{"compound": "alpha-quartz SiO2", "space_group": "P3221", "system": "C on O's site next to Zr on Si's site, charge +2, atom: O with 1 C at 1.27 Å and 1 Si at 1.73 Å, 1.3 Å from the defect", "method": "r2SCAN meta-GGA", "ground-state Bader charge of O [e]": -1.29, "Bader charge difference Δq of O (defective minus pristine crystal) [e]": 0.33}
{"compound": "fluorinated (-111) surface of monoclinic HfO2 with 18.3 F atoms per nm²", "system": "surface O atom (bonded to 3 Hf; 3.2 Å below the adsorbate-free surface's top heavy atom) beside reacted InMe3 (split into C2H6In (on F) and CH3 (on Hf)), coverage 0.76 per nm²", "method": "r2SCAN on r2SCAN+rVV10 geometries", "remark": "the surface is metastable, as it has a lower form; other products may be lower", "ground-state Bader charge of O [e]": -1.26, "Bader atomic charge q(O) in the core-hole final state, hole charge counted [e]": -0.77}